DFT results

According to DFT-PBEsol, Sc3Sb (#223) has a density of states within about 0.2 eV of the Fermi level of 1.394 states/eV per atom, a shear modulus (Hill average) of 38.77 GPa, a Young's modulus (Hill average) of 98.25 GPa, an elastic constant C11 of 141.1 GPa, an elastic constant C12 of 34.86 GPa and an elastic constant C44 of 31.33 GPa.
At the r2SCAN+D3(BJ) level, Zr2SSeTe2 (#156) (on the lattice of Mo2SSeTe2) shows a lowest optical phonon at the zone centre (negative if imaginary) of 32.18 cm⁻¹.
At the DFT-PBEsol level, GaIn3Sb4 (#166) shows a density of states within about 0.2 eV of the Fermi level of 0.597 states/eV per atom.
At the DFT-r2SCAN level, ZnMgO2 (#59) (at 12 GPa) shows a volume of 9 Å³ per atom.
At the DFT-PBEsol level, BiAu (#63) shows a density of 13.25 g/cm³, a mean distance to the nearest neighbour of 2.788 Å, a lattice constant a of 5.652 Å, a lattice constant c of 4.578 Å and a mean distance from the Bi site to its 5 nearest neighbours of 2.939 Å.
According to DFT-HSE06, KCs3I4 (#65) has a computed band gap of 4.8 eV.
According to r2SCAN+D3(BJ), As2Se3 (#166) (+3.6% biaxial strain in the (0001) plane, other dimensions held) has an energy relative to the unstrained cell of 25.07 meV/atom and a mean in-plane stress, positive in tension of 4.558 GPa.
According to DD-r2SCANH, Be2SSe (#115) has a computed smallest direct gap of 4.186 eV.